crystal	space group	theory	V/N [Å³ per atom]
In2Pd2MgBa	P-3m1	r2SCAN meta-GGA	24.7
Hf2SnPtTe8	P3m1	rVV10	30.9